Formula, Symmetry, Method, Formation energy [eV/atom]
Lu2(CN2)3, R32, r²SCAN, -0.87
Ag3PrTl2Te4, Pnma, r²SCAN+rVV10, -0.59
ScHf2TiN5, Cm, r²SCAN+rVV10, -1.92
Re3ZrB4, P63/m, PBE, -0.41